Simulation summary

DFT-r2SCAN predicts that Sr$_3$Pt$_2$Sn$_4$ (space group C2/m, no. 12) has a DOS(E$_F$) (with SOC) of 0.45 per eV per atom.
r²SCAN+rVV10 predicts that TlCuOsBr6 (space group P312) has a DOS(E$_F$) (with SOC) of 0.50 per eV per atom.
DFT-r2SCAN gives tetragonal ScZr₂AuN (space group P4/mmm) a DOS(E$_F$) (with SOC) of 0.32 per eV per atom.
DFT-r2SCAN gives RhPd2Sn4 (space group C2/m) a DOS(E$_F$) (with SOC) of 0.33 per eV per atom.
DFT-r2SCAN gives SrYPt10 (space group Pmmm) a DOS(E$_F$) (with SOC) of 0.65 per eV per atom.
DFT-r2SCAN predicts that TaW$_5$ (space group Cmmm, no. 65) has a DOS(E$_F$) (with SOC) of 0.33 per eV per atom and an atomization energy per atom with SOC of 7.66 eV/atom.
DFT-r2SCAN predicts that Sc$_2$Rh$_3$Ir$_3$ (space group Pmmm, no. 47) has a DOS(E$_F$) (with SOC) of 1.00 per eV per atom and an atomization energy per atom with SOC of 6.02 eV/atom.
DFT-r2SCAN predicts that Ca3Au (space group P21/m) has a DOS(E$_F$) (with SOC) of 0.82 per eV per atom.
DFT-r2SCAN predicts that MgTa2Ru3 (space group P4/mmm) has a DOS(E$_F$) (with SOC) of 0.17 per eV per atom and an atomization energy per atom with SOC of 6.33 eV/atom.
DFT-r2SCAN gives ZrPt$_3$Al$_2$ (space group P6$_3$/mmc, no. 194) a DOS(E$_F$) (with SOC) of 0.33 per eV per atom and an atomization energy per atom with SOC of 5.86 eV/atom.
DFT-r2SCAN predicts that W5Mo7 (space group C2/m) has a DOS(E$_F$) (with SOC) of 0.43 per eV per atom.
DFT-r2SCAN gives LaPtGa (space group P6$_3$/mmc, no. 194) a DOS(E$_F$) (with SOC) of 0.67 per eV per atom.
DFT-r2SCAN predicts that Sc8As3Te4S (space group R-3m) has a DOS(E$_F$) (with SOC) of 0.44 per eV per atom.
DFT-r2SCAN predicts that Ba$_2$InSnO$_6$ (space group Fm$\bar{3}$m, no. 225) has a DOS(E$_F$) (with SOC) of 0.60 per eV per atom.
DFT-r2SCAN gives Sc$_3$IrIn$_2$Al$_3$ (space group P$\bar{6}$2m, no. 189) a DOS(E$_F$) (with SOC) of 0.30 per eV per atom.
DFT-r2SCAN predicts that Ba$_9$Pb$_3$N$_2$ (space group P$\bar{3}$m1, no. 164) has a DOS(E$_F$) (with SOC) of 0.27 per eV per atom.
DFT-r2SCAN gives Ca$_2$MgIr$_2$ (space group C2/c, no. 15) a DOS(E$_F$) (with SOC) of 0.57 per eV per atom and an atomization energy per atom with SOC of 4.11 eV/atom.
DFT-r2SCAN predicts that Pd$_{13}$Sb$_2$ (space group P$\bar{1}$, no. 2) has a DOS(E$_F$) (with SOC) of 0.59 per eV per atom.
DFT-r2SCAN gives HfCuSiP (space group P4/nmm, no. 129) a DOS(E$_F$) (with SOC) of 0.14 per eV per atom and an atomization energy per atom with SOC of 5.19 eV/atom.
DFT-r2SCAN predicts that K$_3$HoOs$_2$O$_9$ (space group P$\bar{3}$m1, no. 164) (remark: 4f levels left out) has a DOS(E$_F$) (with SOC) of 0.24 per eV per atom.
r²SCAN+rVV10 predicts that Ti$_2$SbSe$_2$ (space group R$\bar{3}$m, no. 166) has a DOS(E$_F$) (with SOC) of 0.90 per eV per atom.
DFT-r2SCAN predicts that WRu3 (space group I4/mmm) has a DOS(E$_F$) (with SOC) of 0.78 per eV per atom and an atomization energy per atom with SOC of 6.46 eV/atom.
DFT-r2SCAN predicts that Hf$_2$CuZn (space group Amm2, no. 38) has a DOS(E$_F$) (with SOC) of 0.89 per eV per atom and an atomization energy per atom with SOC of 4.51 eV/atom.
DFT-r2SCAN predicts that Hf$_2$RuSi$_2$ (space group Immm, no. 71) has a DOS(E$_F$) (with SOC) of 0.45 per eV per atom and an atomization energy per atom with SOC of 6.39 eV/atom.